{"compound": "P at the Σ5 (210)[001] symmetric tilt grain boundary in bcc Mo", "system": "substituting for Mo, 1.13 solute atoms per nm²", "method": "DFT (r2SCAN)", "nearest-neighbour P–Mo spacing (minimum) [Å]": 2.44, "Bader partial charge on the P solute [e]": -1.22, "change in grain boundary normal expansion with respect to the clean boundary [Å]": -0.04}